{"formula": "Mg3HgS4", "sg": "P-43m", "case": "(100) surface, ending in Hg (out of MgHg) over 2 S, from the bulk band edges", "xc": "HSE06", "valence band maximum below the vacuum level [eV]": 6.87}
{"formula": "monoclinic TbCuS2", "sg": "#14", "case": "(010) facet, Tb termination above S, from the bulk band edges", "xc": "r2SCAN", "remark": "4f levels left out", "valence band maximum below the vacuum level [eV]": 3.63}
{"formula": "monoclinic Ca6Ni5O15", "sg": "#4", "case": "(010) facet, Ca termination above O, from the bulk band edges", "xc": "r2SCAN+U", "valence band maximum below the vacuum level [eV]": 4.37}
{"formula": "trigonal Ba5Nb4O15", "sg": "#164", "case": "(10-10) facet, a half-occupied layer of O termination above Ba2NbO2, from the bulk band edges", "xc": "HSE06", "valence band maximum below the vacuum level [eV]": 6.36}
{"formula": "orthorhombic calcium titanium oxide (CaTiO3)", "sg": "#63", "case": "(001) facet, Ca2O2 termination above O, from the bulk band edges", "xc": "r2SCAN", "valence band maximum below the vacuum level [eV]": 4.26}
{"formula": "Sr3Se2S", "sg": "P-3m1", "case": "(10-10) surface, ending in Se (out of SrSe) over Sr (out of SrSe) and SrS, from the bulk band edges", "xc": "HSE06", "valence band maximum below the vacuum level [eV]": 6.97}
{"formula": "zinc metagermanate ilmenite", "case": "(10-11) facet, O termination above Ge, from the bulk band edges", "xc": "r2SCAN", "valence band maximum below the vacuum level [eV]": 8.28}
{"formula": "Cu6SnWSe8", "sg": "F-43m", "case": "(100) surface, ending in half a plane of Cu2Sn over 4 Se, from the bulk band edges", "xc": "HSE06", "valence band maximum below the vacuum level [eV]": 5.55}
{"formula": "cubic ordered Ge0.125Si0.875", "sg": "#215", "case": "(110) facet, 4 Si termination above GeSi3, from the bulk band edges", "xc": "r2SCAN", "valence band maximum below the vacuum level [eV]": 5.24}
{"formula": "Sr2Fe2OSe2F2", "sg": "I4/mmm", "case": "(101) surface, ending in Sr over F, from the bulk band edges", "xc": "HSE06", "valence band maximum below the vacuum level [eV]": 3.96}
{"formula": "MnV2O4", "sg": "I41/a", "case": "(101) surface, ending in half a plane of V over Mn, from the bulk band edges", "xc": "r2SCAN+U", "valence band maximum below the vacuum level [eV]": 3.49}
{"formula": "brannerite-type zinc metavanadate", "sg": "#12", "case": "(201) facet, O termination above O, from the bulk band edges", "xc": "HSE06", "valence band maximum below the vacuum level [eV]": 9.49}
{"formula": "BaSO4", "sg": "Pnma", "case": "(100) surface, ending in BaO over 3 O, from the bulk band edges", "xc": "HSE06", "valence band maximum below the vacuum level [eV]": 6.63}
{"formula": "orthorhombic Mg3WN4", "sg": "#31", "case": "(110) facet, Mg termination above N and Mg, from the bulk band edges", "xc": "r2SCAN", "valence band maximum below the vacuum level [eV]": 4.91}
{"formula": "B-type dysprosium(III) oxide", "case": "(010) facet, Dy2O3 termination above Dy2O3, from the bulk band edges", "xc": "HSE06", "remark": "4f levels left out", "valence band maximum below the vacuum level [eV]": 5.64}
{"formula": "orthorhombic LiB13C2", "sg": "#74", "case": "(110) facet, B termination above B, from the bulk band edges", "xc": "HSE06", "valence band maximum below the vacuum level [eV]": 6.16}